amorphous WO3 with 4.1 OH per nm² (a model of tungsten's native oxide) versus amorphous SiO2 with 4.1 OH per nm², initial uptake of dicarbonyl(methylcyclopentadienyl)(nitrosyl)molybdenum with no inhibitor, precursor at 10 Pa; transition-state theory on r²SCAN+rVV10 (no better than guessing on published processes) (remark: this method missed its lab check on sticking probabilities; first steps on ideal surfaces, not a film's selectivity; one patch of a glass that a learned potential made; the slab has a lower form; this approach missed its lab check on selectivity; uptake on oxidised W may be too low); log₁₀ of the uptake selectivity ratio, oxidized W over SiO2, at 150 °C: 7.7; log₁₀ of the uptake selectivity ratio, oxidized W over SiO2, at 250 °C: 6.2; log₁₀ of the uptake selectivity ratio, oxidized W over SiO2, at 350 °C: 5.2